{"compound": "magnesium selenite (100)", "space_group": "Pnma", "system": "5.9 Å slab", "method": "HSE06", "theoretical minimum vertical band gap [eV]": 4.957}
{"compound": "Pt3Au12Ag", "space_group": "P4/mmm", "system": "Zn substituting for Au (site 4 of 5), 1 in 24", "method": "SG4", "mean density of states in a window of roughly ±0.4 eV centred on E_F [states/eV per atom]": 0.348}
{"compound": "CaPdAlSi2", "space_group": "I-4m2", "method": "HSE06", "mean density of states in a window of roughly ±0.2 eV centred on E_F [states/eV per atom]": 0.179}
{"compound": "Be2Zn3SSe4", "space_group": "I-4m2", "method": "HLE16", "hole effective mass (harmonic mean over directions) [m0]": 0.538}
{"compound": "Ag2Cu3", "system": "(101) slab, approximately 8 Å thick", "method": "SG4", "theoretical VBM–CBM gap [eV]": 0.00}
{"compound": "NaTi2Cl6", "space_group": "P-31m", "system": "neutral O interstitial, 27-atom cell", "method": "r²SCAN", "theoretical largest eigenvalue gap in the neighborhood of the Fermi level [eV]": 1.700, "theoretical HOMO-LUMO gap [eV]": 0.378}
{"compound": "CoCr2Te4 (110)", "space_group": "C2/m", "system": "11.2 Å slab", "method": "HSE06", "remark": "doubtful: it includes the strain energy of another functional's geometry", "surface energy [J/m^2]": 0.62}
{"compound": "AuAg2", "space_group": "I4/mmm", "system": "neutral Ag vacancy defect, 27-atom supercell", "method": "LDA", "mean density of states in a window of roughly ±0.4 eV centred on E_F [states/eV per atom]": 0.256}
{"compound": "Hf2VC3 (110)", "space_group": "I4/mmm", "system": "9.0 Å slab", "method": "OFR2", "workfunction [eV]": 3.67}
{"compound": "Mo2AsS2 (010)", "space_group": "P2_1/m", "system": "9.5 Å slab", "method": "MS-PBEl", "workfunction [eV]": 4.34}
{"compound": "Ni2CuSb", "space_group": "Fm-3m", "system": "(110) surface, 8.3 Å film", "method": "r²SCAN", "workfunction [eV]": 4.66}
{"compound": "Ti4AlSnC2 (11-20)", "space_group": "P-6m2", "system": "7.7 Å slab", "method": "GGA-PBEsol", "mean density of states in a window of roughly ±0.2 eV centred on E_F [states/eV per atom]": 0.674}
{"compound": "rhombohedral LaGaO3", "space_group": "R-3c", "system": "Cr substituting for Ga, 1 in 8", "method": "MS-PBEl", "net spin magnetic moment per cell [μ_B]": 2.998, "largest single-site spin moment (m_max) [μ_B]": 2.768}
{"compound": "InAl5Te3Se3", "space_group": "Cm", "method": "r2SCAN+D3(BJ)", "mean atomic volume [A^3/atom]": 29.2}
{"compound": "Hf3N2O3", "space_group": "Cm", "system": "Se-on-N substitution (site 1 of 4), 1 in every 8 substituted", "method": "r²SCAN", "net spin magnetic moment per cell [μ_B]": 0.998, "largest single-site spin moment (m_max) [μ_B]": 0.163}
{"compound": "Ca4NiO6", "space_group": "R-3c", "system": "Co-on-Ni substitution, 1 in every 4 substituted", "method": "EV93", "net spin magnetic moment per cell [μ_B]": 0.998, "largest single-site spin moment (m_max) [μ_B]": 0.777}